[DFT-r2SCAN] FePd₅ in Cmmm: closest Fe–Pd contact distance = 2.68 Å, closest Pd–Pd contact distance = 2.70 Å
[DFT-r2SCAN] Na₂UGeO₆ in P4₂/m: average Bader charge of Na = 0.90 e, average Bader charge of U = 3.05 e, average Bader charge of Ge = 2.43 e, average Bader charge of O = -1.21 e
[r2SCAN+SOC] K2Y2ZrS6 in C2/m: hole-band spin splitting = 0.00 meV, valence-band spin-splitting coefficient α = 0.00 eV Å, spin-splitting energy ΔE (CB) = 0.00 meV, conduction band spin splitting parameter αc = 0.00 eV Å
[r2SCAN+U] BaFe₂F₈ in C2: average Bader charge of Ba = 1.78 e, average Bader charge of Fe = 2.15 e, average Bader charge of F = -0.76 e